r2SCAN gives an O atom (bonded to 2 In and 1 Ga; 3.52 Å from the defect) at two interstitial H from a split H2 (charge 0; as one H on metal and a hydroxyl; the metals nearest to either H are Zn at 1.7 Å, Zn at 2.0 Å, In at 2.5 Å, In at 2.6 Å and In at 2.6 Å) in amorphous 5:1:3 indium-gallium-zinc oxide (remark: such values missed their lab check; a learned potential made the glass) a ¹⁷O QCC (C_Q) of 4.24 MHz and a η (EFG) of 0.38.

LAK on r2SCAN geometries predicts that an O atom (bonded to 4 Zn; 3.36 Å from the defect) at an O vacancy (charge 0; the missing O was bonded to 4 Zn; nearest metals Zn at 1.7 Å, Zn at 1.8 Å, Zn at 1.9 Å, Zn at 2.1 Å and Zn at 3.2 Å) in a-In-Zn-O (cation ratio In:Zn = 1:5) (remark: such values missed their lab check; a learned potential made the glass; it may ionize in a larger cell) has a ¹⁷O QCC (C_Q) of 2.80 MHz.

HSE06 on r2SCAN geometries predicts that an O atom (bonded to 2 In and 1 Ga; 2.94 Å from the defect) at interstitial H (charge -1; as a hydroxyl; nearest metals Ga at 2.3 Å, Ga at 2.4 Å, In at 2.7 Å, In at 2.8 Å and In at 3.0 Å) in amorphous 2:3:1 indium-gallium-zinc oxide (remark: such values missed their lab check; a learned potential made the glass; metals trap two of the electrons, and in HSE06 such forms are almost never as stable as charge +1; includes a lasting rearrangement of the glass) has a ¹⁷O QCC (C_Q) of -3.28 MHz.

r2SCAN gives an O atom (bonded to 1 In and 2 Ga; 2.98 Å from the defect) at interstitial H (charge +1; as a hydroxyl; nearest metals Ga at 2.4 Å, Ga at 2.5 Å, In at 2.6 Å, Ga at 2.9 Å and In at 3.3 Å) in a-In-Ga-O (cation ratio In:Ga = 1:2) (remark: such values missed their lab check; a learned potential made the glass; includes a lasting rearrangement of the glass) a ¹⁷O QCC (C_Q) of 5.67 MHz and a η (EFG) of 0.18.

r2SCAN gives an O atom (of a hydroxyl; neighbours In at 2.15 Å (which has 6 O), In at 2.25 Å (6 O), In at 2.27 Å (6 O); H at 0.992 Å; 0.99 Å from the defect) at interstitial H (charge +1; as a hydroxyl; nearest metals In at 2.6 Å, In at 2.6 Å, In at 2.6 Å, In at 2.7 Å and In at 2.8 Å) in am-In2O3 (remark: such values missed their lab check; a learned potential made the glass) a ¹⁷O QCC (C_Q) of -4.80 MHz and a η (EFG) of 0.83.

HSE06 on r2SCAN geometries predicts that an O atom (bonded to 2 In, 1 Ga and 1 Zn; 2.46 Å from the defect) at interstitial H (charge +1; as a hydroxyl; nearest metals Zn at 2.4 Å, In at 2.7 Å, In at 2.8 Å, Zn at 2.9 Å and Ga at 3.2 Å) in amorphous 1:4:1 indium-gallium-zinc oxide (remark: such values missed their lab check; a learned potential made the glass) has a ¹⁷O QCC (C_Q) of -2.84 MHz.

r2SCAN with semicore states predicts that an O atom (bonded to 2 Ga and 1 Zn at 1.83 to 2.00 Å) in a-Ga-Zn-O (cation ratio Ga:Zn = 1:1) (pristine structure from quench run 7) (remark: such values missed their lab check; a learned potential made the glass; the sign means little, as η is near 1) has a ¹⁷O QCC (C_Q) of 4.13 MHz.

HSE06 on r2SCAN geometries predicts that an O atom (bonded to 1 In, 1 Ga and 1 Zn; 3.27 Å from the defect) at interstitial H (charge -1; as a hydroxyl; nearest metals In at 2.7 Å, In at 2.7 Å, In at 2.7 Å, In at 2.8 Å and Ga at 3.1 Å) in amorphous 3:1:1 indium-gallium-zinc oxide (remark: such values missed their lab check; a learned potential made the glass; metals trap two of the electrons, and in HSE06 such forms are almost never as stable as charge +1; includes a lasting rearrangement of the glass) has a ¹⁷O QCC (C_Q) of 5.38 MHz.

r2SCAN with semicore states predicts that an O atom (bonded to 1 Ga and 2 Zn at 1.84 to 1.99 Å) in amorphous Ga-Zn oxide (Ga:Zn = 2:1) (defect-free, quenched sample 5) (remark: such values missed their lab check; a learned potential made the glass) has a ¹⁷O QCC (C_Q) of 5.40 MHz.

LAK on r2SCAN geometries predicts that an O atom (bonded to 2 In and 2 Ga; 3.53 Å from the defect) at an O vacancy (charge +2; the missing O was bonded to 1 In and 2 Ga; nearest metals Ga at 1.9 Å, In at 2.2 Å, Ga at 2.3 Å, Ga at 3.2 Å and Ga at 3.3 Å) in a-In-Ga-O (cation ratio In:Ga = 1:5) (remark: such values missed their lab check; a learned potential made the glass) has a ¹⁷O QCC (C_Q) of 3.13 MHz.

r2SCAN predicts that an O atom (bonded to 4 Zn; 2.80 Å from the defect) at an O vacancy holding one H (charge -1; as H on metal; the missing O was bonded to 1 Ga and 3 Zn; nearest metals Zn at 1.7 Å, Ga at 1.9 Å, Zn at 1.9 Å, Zn at 2.0 Å and Zn at 3.5 Å) in amorphous Ga-Zn oxide (Ga:Zn = 1:2) (remark: such values missed their lab check; a learned potential made the glass; it may ionize in a larger cell; metals trap two of the electrons, and in HSE06 such forms are almost never as stable as charge +1) has a ¹⁷O QCC (C_Q) of -1.96 MHz and a η (EFG) of 0.57.

HSE06 on r2SCAN geometries gives an O atom (bonded to 3 In; 2.97 Å from the defect) at an O vacancy (charge 0; the missing O was bonded to 3 In; nearest metals In at 1.7 Å, In at 1.8 Å, In at 2.1 Å, In at 3.5 Å and In at 3.8 Å) in a-In-Zn-O (cation ratio In:Zn = 5:1) (remark: such values missed their lab check; a learned potential made the glass; it may ionize in a larger cell) a ¹⁷O QCC (C_Q) of 5.73 MHz.